Computed values

PET-OMat-S (machine-learned potential) predicts that Ni<sub>3</sub>PdRu<sub>4</sub>Si<sub>4</sub> (Pm) has a lowest q = 0 optical phonon frequency ν<sub>opt</sub> (minus sign if imaginary) of 99.82 cm-1. DFT-LDA gives trigonal Te (P3221) (-3% uniaxial strain along [1-100]) a lowest q = 0 optical phonon frequency ν<sub>opt</sub> (minus sign if imaginary) of 75.06 cm-1. DFT (PBE) gives Cu<sub>2</sub>O (Pn-3m) ((110) plane strained biaxially by +1.6%) a lowest q = 0 optical phonon frequency ν<sub>opt</sub> (minus sign if imaginary) of 68.16 cm-1. r2SCAN meta-GGA predicts that BiCrO3 (R32) has a lowest q = 0 optical phonon frequency ν<sub>opt</sub> (minus sign if imaginary) of 86.53 cm-1. PBE+D3 gives ordered AlSb<sub>0.25</sub>As<sub>0.75</sub> (P-43m) a lowest q = 0 optical phonon frequency ν<sub>opt</sub> (minus sign if imaginary) of 83.20 cm-1. r2SCAN meta-GGA gives a free-standing 2D crystal of FeTe (remark: doubtful) a lowest q = 0 optical phonon frequency ν<sub>opt</sub> (minus sign if imaginary) of 83.80 cm-1. DFT (PBEsol) gives hexagonal CW ((0001) in-plane biaxial strain of -4.5%, no out-of-plane cell relaxation) a lowest q = 0 optical phonon frequency ν<sub>opt</sub> (minus sign if imaginary) of 675.7 cm-1. GFN1-xTB (tight binding) gives TaSi4C3Ge2 (P3m1) a lowest q = 0 optical phonon frequency ν<sub>opt</sub> (minus sign if imaginary) of -30.74 cm-1. PET-OMat-S (machine-learned potential) gives NiWSi4 (F222) a lowest q = 0 optical phonon frequency ν<sub>opt</sub> (minus sign if imaginary) of -123.0 cm-1. DFT-LDA predicts that a sheet of GaTe (+0.8% biaxial strain in its plane) has a lowest q = 0 optical phonon frequency ν<sub>opt</sub> (minus sign if imaginary) of 42.73 cm-1. MACE-MPA-0 (machine-learned potential) predicts that Ge<sub>2</sub>N<sub>4</sub>Sn (P2<sub>1</sub>/m) has a lowest q = 0 optical phonon frequency ν<sub>opt</sub> (minus sign if imaginary) of 78.11 cm-1. MACE-MPA-0+D3(BJ) (machine-learned potential) gives AgKNa<sub>2</sub>O<sub>2</sub> (I4mm) a lowest q = 0 optical phonon frequency ν<sub>opt</sub> (minus sign if imaginary) of 94.97 cm-1. SevenNet-l3i5 (machine-learned potential) gives Cd<sub>2</sub>PtZn (P4/mmm) a lowest q = 0 optical phonon frequency ν<sub>opt</sub> (minus sign if imaginary) of 80.28 cm-1. GFN1-xTB (tight binding) gives ordered Ga<sub>0.75</sub>Al<sub>0.25</sub>As (Cm) ((001) plane strained biaxially by +1%) a lowest q = 0 optical phonon frequency ν<sub>opt</sub> (minus sign if imaginary) of 46.52 cm-1. MACE-MPA-0+D3(BJ) (machine-learned potential) predicts that ordered AlTe<sub>0.25</sub>Se<sub>0.375</sub>S<sub>0.375</sub> (P3m1) has a lowest q = 0 optical phonon frequency ν<sub>opt</sub> (minus sign if imaginary) of 14.91 cm-1. DFT (PBE) gives InN<sub>6</sub>Sc<sub>5</sub> (R32) a lowest q = 0 optical phonon frequency ν<sub>opt</sub> (minus sign if imaginary) of 143.8 cm-1.